Simulation summary

compound; theory; remark; minimum thermal conductivity κ_min at 300 K from the Cahill model [W/m·K]; high-temperature minimum thermal conductivity (Cahill model) [W/m·K]; longitudinal acoustic velocity [km/s]; shear-wave velocity VS [km/s]
amorphous Ti55Bi45 oxide; r2SCAN+rVV10; a learned potential made the glass; 0.78; 0.85; 4.26; 2.26
a-B₄₈C₁₃N₃₉ (mass density 3.109 g cm⁻³); r2SCAN+rVV10; "a learned potential made the glass; the glass is under strong stress"; 1.9; 4.8; 13.7; 8.33
a-Sn₉Ge₅₀Si₁₁S₃₀; r2SCAN+rVV10; "a learned potential made the glass; its conductivities tend to be high"; 0.57; 0.60; 4.12; 2.38
amorphous Hf93Al7 oxynitride with 31% N; r2SCAN+rVV10; a learned potential made the glass; 0.94; 1.0; 4.91; 2.58